Computed values

formula & space group & case & functional & remark & result \\
\hline
4H-silicon carbide & P6$_3$mc, No. 186 & S on the Si site, 4H polytype, charge 0, on the Si site with 4 C at 1.88 to 1.89 Å, atom: C with 1 S at 1.80 Å and 3 Si at 1.87 to 1.95 Å, 1.8 Å from the defect & r2SCAN ΔSCF & such values missed their lab check & carbon 1s core-electron binding energy minus its value at the same site in the defect-free lattice 1.27 eV; C 1s core-level shift with respect to the site-averaged pristine bulk value 1.25 eV; initial-state C 1s binding-energy shift with respect to the corresponding site in the pristine crystal 1.42 eV; core-hole screening component of the carbon 1s XPS chemical shift vs. the same crystallographic site in the defect-free crystal -0.15 eV \\
Si(100)-(2×1), with one H on each dimer atom & - & C atom (in C7H10Ru; bonded to 3 C and Ru) of the adsorbed product of the step Si-H* + Ru(EtCp)(dmpd) → Si-Ru(EtCp)* + Hdmpd (dmpd = 2,4-dimethylpentadienyl), coverage 0.85 per nm² & r2SCAN ΔSCF on r2SCAN+rVV10 geometries & not checked against measurements; the product may have lower forms; less sure, as electrons probably drifted into a level that the hole pulls down & core-level C 1s binding-energy shift (relative to C bonded to 3 C and Ru in gaseous Ru(EtCp)(dmpd), 1.42, 1.43, 1.50 and 2.23 Å from its heavy neighbours) -0.35 eV; final-state (screening) part of the C 1s shift (relative to C bonded to 3 C and Ru in gaseous Ru(EtCp)(dmpd), 1.42, 1.43, 1.50 and 2.23 Å from its heavy neighbours) -1.51 eV \\
clean (100) surface of TiN & - & C atom (bonded to H and 2 N) of intact adsorbed imidazole, surface concentration Γ = 0.86 nm⁻² & r2SCAN ΔSCF on r2SCAN+rVV10 geometries & not checked against measurements; the hole is probably overscreened in this small cell & core-level C 1s binding-energy shift (relative to C bonded to H and 2 N in gaseous imidazole, after adding the adsorbate-free surface's work function) -2.47 eV; final-state (screening) part of the C 1s shift (relative to C bonded to H and 2 N in gaseous imidazole, after adding the adsorbate-free surface's work function) -3.66 eV \\
α-cristobalite SiO2(101) with 2.4 OSiMe3 and 2.4 OH per nm² & - & C atom (in C4F6; bonded to 2 F and C, and to C of the surface) of reacted hexafluorobutadiene (turned into C5H3F6 (with CH3 from the slab, on Si)), coverage 0.61 per nm² & r2SCAN ΔSCF on r2SCAN+rVV10 geometries & not checked against measurements; one of several forms of this termination; other products may be lower & chemical shift ΔE$_b$ of the carbon 1s binding energy relative to carbon bonded to 2 fluorine atoms and to carbon in C$_4$F$_6$ vapour -1.64 eV; initial-state C 1s CLS vs. C with 2 F and one C as nearest neighbors in C$_4$F$_6$ vapor -1.09 eV; C 1s BE shift due to final-state effects (ref. C bound to 2 F and C in C$_4$F$_6$ vapour) -0.55 eV \\
clean NiSi(010) slab (Miller indices referred to the Pnma cell with b shortest) & - & C atom (bonded to H, 2 C and Ni; one of 8 alike) of intact adsorbed NiCp2, surface concentration Γ = 0.89 nm⁻² & PBEsol ΔSCF on r2SCAN+rVV10 geometries & not checked against measurements; the thin slab distorts; the surface is metastable, as it has a lower form; partly dissociated, with a bond stretched by over 18%; the hole is probably overscreened in this small cell; a charge-transfer final state, so the main line may lie higher & C 1s BE shift from C with 4 bonded H neighbors in CH$_4$ vapor (WF of the adsorbate-free surface added) -1.41 eV \\
bare amorphous InGaZnO4 & - & C atom (in C2H6N; bonded to 3 H and N; one of 2 alike) of reacted ZrCp(NMe2)3 (split into C9H17N2Zr (on O and Zn) and C2H6N (on Ga)), coverage 0.86 per nm² & r2SCAN ΔSCF on r2SCAN+rVV10 geometries & not checked against measurements; one small patch, and a learned potential made the glass; other products may be lower & C 1s core-level shift relative to C bonded to 3 H and N in gas-phase ZrCp(NMe2)3 0.21 eV; initial-state part of the C 1s shift (relative to C bonded to 3 H and N in gaseous ZrCp(NMe2)3) 1.27 eV; final-state (screening) part of the C 1s shift (relative to C bonded to 3 H and N in gaseous ZrCp(NMe2)3) -1.06 eV \\
O(2×1)/Mo(110) with threefold-hollow adsorption at θ_O = 0.5 & - & C atom (bonded to 3 H and Ga; one of 2 alike) of intact adsorbed GaMe3, surface concentration Γ = 0.89 nm⁻² & r2SCAN ΔSCF on r2SCAN+rVV10 geometries & not checked against measurements; at best metastable, as a reacted form is lower & ΔBE(C 1s) vs. C bonded to 3 H and Ga in GaMe3(g) (adsorbate-free surface work function added) -1.11 eV; initial-state part of the C 1s shift (relative to C bonded to 3 H and Ga in gaseous GaMe3, after adding the adsorbate-free surface's work function) 0.54 eV; final-state (screening) part of the C 1s shift (relative to C bonded to 3 H and Ga in gaseous GaMe3, after adding the adsorbate-free surface's work function) -1.65 eV \\
amorphous HfO$_2$ with 6.7 OH groups/nm² & - & C atom (in C5H9O2; bonded to 2 O and C) of reacted tBuCOOH (split into C5H9O2 (on Hf) and H (on O)), surface concentration Γ = 0.84 nm⁻² & r2SCAN ΔSCF on r2SCAN+rVV10 geometries & not checked against measurements; one small patch, and a learned potential made the glass; other products may be lower; less sure, as electrons probably drifted into a level that the hole pulls down & core-level C 1s binding-energy shift (relative to C bonded to 2 O and C in gaseous tBuCOOH) -1.79 eV; final-state (screening) part of the C 1s shift (relative to C bonded to 2 O and C in gaseous tBuCOOH) -1.63 eV \\
bare bixbyite Y2O3(111) & - & C atom (in C2H3O2; bonded to 2 O and C) of reacted acetic acid (split into C2H3O2 (on Y) and H (on O)), coverage 0.52 per nm² & r2SCAN ΔSCF on r2SCAN+rVV10 geometries & not checked against measurements; other products may be lower; less sure, as electrons probably drifted into a level that the hole pulls down & chemical shift ΔE$_b$ of the carbon 1s binding energy relative to carbon bonded to 2 oxygen atoms and to carbon in AcOH vapour -1.68 eV; C 1s BE shift due to final-state effects (ref. C bound to 2 O and C in AcOH vapour) -1.86 eV \\
clean (10$\bar{1}$0) surface of AlN & - & C atom (bonded to 2 H and C, and to Al of the surface) of intact adsorbed C2H4, surface concentration Γ = 1.08 nm⁻² & PBEsol ΔSCF on r2SCAN+rVV10 geometries & not checked against measurements & chemical shift ΔE$_b$ of the carbon 1s binding energy relative to carbon bonded to 2 hydrogen atoms and to carbon in C$_2$H$_4$ vapour -2.87 eV \\
bare monoclinic ZrO2(-111) & - & C atom (in C5HF6O2; bonded to O and 2 C; one of 2 alike) of reacted hexafluoroacetylacetone (enol) (split into C5HF6O2 (on Zr) and H (on O)), coverage 0.75 per nm² & r2SCAN ΔSCF on r2SCAN+rVV10 geometries & not checked against measurements; other products may be lower; less sure, as electrons probably drifted into a level that the hole pulls down & C 1s core-electron binding energy (CEBE) shift relative to C attached to O and 2 C in hexafluoroacetylacetone vapor, with heavy neighbors 1.31, 1.36 and 1.52 Å away -1.40 eV; final-state (screening) part of the C 1s shift (relative to C bonded to O and 2 C in gaseous Hhfac, 1.31, 1.36 and 1.52 Å from its heavy neighbours) -1.48 eV \\
hydroxylated α-Al$_2$O$_3$(0001) surface with 15.3 bridging OH groups per nm² & - & C atom (bonded to 3 H and N; one of 4 alike) of intact adsorbed Zr(NEtMe)4, surface concentration Γ = 0.73 nm⁻² & r2SCAN ΔSCF on r2SCAN+rVV10 geometries & not checked against measurements & C 1s BE shift (ref. C bonded to 3 H and N in TEMAZ gas) -1.18 eV; initial-state part of the C 1s shift (relative to C bonded to 3 H and N in gaseous Zr(NEtMe)4) -0.33 eV; final-state (screening) part of the C 1s shift (relative to C bonded to 3 H and N in gaseous Zr(NEtMe)4) -0.85 eV \\
Cu(111) (clean surface) & - & C atom (bonded to 3 H and O; one of 4 alike) of intact adsorbed Hf(OMe)4, surface concentration Γ = 1.14 nm⁻² & PBEsol ΔSCF on r2SCAN+rVV10 geometries & not checked against measurements & core-level C 1s binding-energy shift (relative to C bonded to 3 H and O in gaseous Hf(OMe)4, after adding the adsorbate-free surface's work function) -0.86 eV \\
clean (110) surface of NiAl & - & C atom (in a molecule with no bond to the surface; bonded to 2 H and 2 C; one of 2 alike) of intact adsorbed Ru(EtCp)2, surface concentration Γ = 1.08 nm⁻² & RPBE ΔSCF on r2SCAN+rVV10 geometries & not checked against measurements; the hole is probably overscreened in this small cell & core-level C 1s binding-energy shift (relative to C bonded to 2 H and 2 C in gaseous Ru(EtCp)2, after adding the adsorbate-free surface's work function) -0.40 eV \\
Al(111) (clean surface) & - & C atom (bonded to O, and to Al of the surface) of intact adsorbed CO, surface concentration Γ = 0.91 nm⁻² & r2SCAN ΔSCF on r2SCAN+rVV10 geometries & not checked against measurements & C 1s binding energy plus the adsorbate-free surface's work function minus the 1s binding energy of C bonded to O in gaseous CO -6.44 eV; initial-state component of the C 1s binding energy shift with respect to C bound to O in gaseous CO, vacuum-referenced by adding the adsorbate-free surface's work function 0.38 eV; core-hole screening part of the C 1s CLS relative to C bonded to O in an isolated CO molecule, with the pre-adsorption surface work function added to the binding energy -6.82 eV \\
(111) surface of iridium with 25% of its fcc hollows occupied by oxygen in a 2×2 superstructure & - & C atom (in CO; bonded to O, and to Ir of the surface) of reacted COS (split into CO (on Ir) and S (on Ir)), surface concentration Γ = 0.98 nm⁻² & r2SCAN ΔSCF on r2SCAN+rVV10 geometries & not checked against measurements; other products may be lower & C 1s BE shift (adsorbate-free surface WF added, ref. C bound to O and S in COS gas) -3.59 eV; initial-state part of the C 1s shift (relative to C bonded to O and S in gaseous COS, after adding the adsorbate-free surface's work function) 0.00 eV; final-state (screening) part of the C 1s shift (relative to C bonded to O and S in gaseous COS, after adding the adsorbate-free surface's work function) -3.59 eV \\